Computed values

Compound  Space group  Case  Theory  Remark  Result
cubic boron monoarsenide  -  Mg(B) defect, q = -1, without phonon-carrier scattering  PBEsol (partly with r2SCAN force constants) + T-matrix and Boltzmann transport  the same calculation in r2SCAN missed its lab check on dopants that give free carriers  lattice thermal conductivity at 300 K (1e17 defects/cm³) 1230 W/(m K); lattice thermal conductivity at 300 K (1e18 defects/cm³) 1020 W/(m K); lattice thermal conductivity at 300 K (1e19 defects/cm³) 455 W/(m K); lattice thermal conductivity at 300 K (1e20 defects/cm³) 126 W/(m K); lattice thermal conductivity at 300 K (1e21 defects/cm³) 42.3 W/(m K)
monoclinic hafnium dioxide  P2₁/c  Nᵢ–Nᵢ complex, ground-state structure at each charge state q  DFT (r2SCAN)  not checked against measurements  transition level above valence band (+4/+2) 0.16 eV; pressure coefficient of the transition level's height above the valence band (+4/+2) 12 meV/GPa; pressure coefficient of the transition level's depth below the conduction band (+4/+2) -7 meV/GPa
single Se vacancy in a freestanding InSe monolayer  -  -  rev-vdW-DF2  not checked against measurements  formation energy when neutral (from solid Se) 2.01 eV; formation energy when neutral (In-rich) 1.12 eV; formation energy when neutral (Se-rich) 2.01 eV
perovskite SrHfO3  -  (001) film at 0% biaxial strain, space group Pnma, pseudocubic axes a ≤ b, single domain at 0 K and fixed strain  DFT-PBEsol  not checked against measurements  permittivity between fields of ±1 MV/cm (normal to the film) 29.3; polarization induced by 1 MV/cm (normal to the film) 2.51 μC/cm²; energy density stored at 1 MV/cm (normal to the film) 1.25 J/cm³
supported Al_6 cluster on bare InP(110)  -  unreacted with the surface  DFT-PBEsol  the same calculation in r2SCAN+rVV10 missed its lab check; may include a change of the surface itself; rests on an intact structure that is metastable against reacting with the surface; the flat form isn't level  energy of the heaped or upright form less the flat-lying form 0.19 eV
single Zn adatom on Si(111), with one CH3 on each top Si atom  -  -  r2SCAN+rVV10  this method missed its lab check on metal adatoms  adsorption energy from the free atom (negative if bound) -0.109 eV
a-SiO₂ with an OH site density of 4.1 sites/nm²  -  reaction [C6H4N3]* + HfCl4 → Cl* + [C6H4N3]HfCl3 at a full inhibitor layer of benzotriazole (bound by benzotriazole + OH* → C6H4N3* + H2O; 2.1 per nm²), less one molecule per cell,, supercell area 1.45 nm², p_gas = 10 Pa  transition-state theory on ωB97M-V//r2SCAN+rVV10  not checked against measurements; an unconfirmed saddle; one patch of a glass that a learned potential made; the reference layer relaxed to a lower form; the slab has a lower form; with estimated vibrations  log10 of the net rate per site in s⁻¹, ignoring competing reactions (150 °C) -7.3; log10 of the net rate per site in s⁻¹, ignoring competing reactions (250 °C) -2.7; log10 of the net rate per site in s⁻¹, ignoring competing reactions (350 °C) -0.7
a-Si₃N₄ with 4.3 NH₂/nm² and 4.3 NH/nm²  -  bis(ethylcyclopentadienyl)ruthenium adsorbed on a full inhibitor layer of trichloro(propyl)silane (bound by Si(nPr)Cl3 + H* → SiC3H7Cl2* + HCl; 2.6 per nm²), less one molecule per cell,, cell footprint 1.16 nm²  transition-state theory on ωB97M-V//r2SCAN+rVV10  not checked against measurements; one patch of a glass that a learned potential made; the slab has a lower form; with estimated vibrations  Arrhenius activation energy of molecular desorption (250 °C) 0.77 eV; log10 of the rate constant of molecular desorption in s⁻¹ (150 °C) 9.0; log10 of the rate constant of molecular desorption in s⁻¹ (250 °C) 10.8; log10 of the rate constant of molecular desorption in s⁻¹ (350 °C) 12.0